Calculated properties

* Sc4TiN4 (I4/m, no. 87), substitutional W impurity at the Sc site, 1 in 16: BEEF-vdW (remark: doubtful: it includes the strain energy of another functional's geometry) substitution energy E_sub 2.73 eV
* PdAsS (P213, no. 198), substitutional Br impurity at the S site, 1 in 8: r2SCAN substitution energy E_sub 0.74 eV
* Mg2AgInTe4 (I-42m, no. 121), substitutional Ga impurity at the In site, 1 in 4: PET-OMat-S (machine-learned potential) substitution energy E_sub 0.09 eV
* BaAu3Si (P21/m, no. 11), substitutional Sn impurity at the Si site, 1 in 6: r2SCAN substitution energy E_sub 0.20 eV
* In3AlO6 (P-6m2), Se substituting for O (next to 4 In), 1 in 18: PBEsol substitution energy E_sub 2.64 eV
* W2NiB2 (Immm, no. 71), substitutional S impurity at the B site, 1 in 14: SOGGA11 (remark: doubtful: it includes the strain energy of another functional's geometry) substitution energy E_sub 2.89 eV
* Rb2LiAs (Cmcm, no. 63), substitutional Cd impurity at the Li site, 1 in 8: PBEsol (remark: doubtful) substitution energy E_sub 0.68 eV
* Nb4IrPd3Si4 (Pm, no. 6), substitutional Mo impurity at the Nb site (site 3 of 4), 1 in 8: PET-OMAD-S (machine-learned potential) substitution energy E_sub 0.94 eV
* FePt5 (P-62m, no. 189), substitutional Mn impurity at the Fe site, 1 in 6: r2SCAN substitution energy E_sub -0.68 eV
* stannite-type Cu2HgSnTe4, substitutional In impurity at the Cu site, 1 in 8: HSE06 (remark: doubtful: it includes the strain energy of another functional's geometry) substitution energy E_sub 1.00 eV
* yttrium hexaboride (Pm-3m, no. 221), substitutional P impurity at the B site, 1 in 48: PET-MAD-S 1.6 (machine-learned potential) substitution energy E_sub 3.28 eV
* Hf3Rh2CuGaAl2 (Cm), Ge substituting for Al, 1 in 6: PBEsol substitution energy E_sub 0.05 eV